Calculated properties

| Crystal | Symmetry | Theory | High-frequency dielectric constant ε_∞ (r2SCAN) | measured |
|---|---|---|---|---|
| AgBiS2 | P-3m1 | r²SCAN | 13.38 | - |
| pyrochlore Cd2Sb2O7 | - | r²SCAN | 4.23 | - |
| RbLaS2 | R-3m, #166 | r²SCAN | 4.34 | - |
| Cs2LiBr3 | I-4m2 | r²SCAN | 2.89 | - |
| NaBaAs | P-62m, #189 | r²SCAN | 7.77 | - |
| Be(BF4)F | P212121, #19 | r²SCAN | 1.64 | - |
| CsLiHg2Br6 | C2/m, #12 | r²SCAN | 4.06 | - |
| Sr2MgPoO6 | P21/c | r²SCAN | 4.02 | - |
| Y3Mg2N4Cl | R-3m, #166 | r²SCAN | 6.51 | - |
| Cs2AlF7 | P4/mmm, #123 | r²SCAN | 2.14 | - |
| TaOI2 | C2/m, #12 | r²SCAN | 6.30 | - |
| SrAuF | P4/nmm | r²SCAN | 9.80 | - |
| cubic K2LiAlF6 | Fm-3m | r²SCAN | 2.01 | - |
| NaLa2TaO6 | R3, #146 | r²SCAN | 4.23 | - |
| Tl3SbS3 | R3m, #160 | r²SCAN | 9.13 | - |
| NaSO3F·H2O | Cc, #9 | r²SCAN | 2.03 | - |
| PtS | P42/mmc, #131 | r²SCAN | 12.94 | - |
| LuBiF6 | P-6, #174 | r²SCAN | 2.77 | - |
| Tl2TiCl6 | Fm-3m, #225 | r²SCAN | 4.32 | - |
| BaBe(BF4)F3 | P21 | r²SCAN | 2.02 | - |
| NaSrCl3 | R-3, #148 | r²SCAN | 2.48 | - |
| CsHP2O6 | C2, #5 | r²SCAN | 2.31 | - |
| AcNbO4 | I41/a, #88 | r²SCAN | 4.06 | - |
| KYSe2 | R-3m, #166 | r²SCAN | 4.97 | - |
| rock-salt RbCl | Fm-3m | r²SCAN | 2.28 | electronic permittivity = 2.19 (rock-salt, square of optical refractive index) |
| beta-ZnC2O4 | - | r²SCAN | 3.00 | - |
| beta-Cu2HgI4 | - | r²SCAN | 6.48 | - |
| K3CuC4 | R-3m | r²SCAN | 2.88 | - |
| monoclinic HfO2 | - | r²SCAN | 4.54 | HfO2 (phase not stated): electronic permittivity = 4 (from refractive index squared) |
| SrTa2O6 | P4/mmm, #123 | r²SCAN | 4.71 | - |
| KCuS | Pnma | r²SCAN | 3.69 | - |
| CaSn2I6 | R-3m, #166 | r²SCAN | 5.38 | - |